Calculated properties

formula	space group	theory	mean separation ⟨d⟩ between vanadium and its 12 closest neighbors [Å]
titanium vanadium tantalum germanide (Ti$_{2}$VTa$_{3}$Ge$_{3}$)	Amm2, orthorhombic	DFT (r2SCAN)	2.824